Simulation summary

Mg2ScZn [P4mm], Cd substituting for Zn, 1 in 8 by DFT (LDA) -> D(E) averaged from about 0.4 eV below to about 0.4 eV above E_F 0.686 states/eV per atom
FeCu2Co2Pt4 [Cm, monoclinic] by DFT-PBEsol -> D(E) averaged from about 0.4 eV below to about 0.4 eV above E_F 0.929 states/eV per atom, spin polarization near E_F -49.53 %, largest on-site spin moment 2.861 μB, excess enthalpy over a mechanical mixture of C2/m Fe3Co2Pt4 and C2/m Cu3Co2Pt4 1.141 meV per atom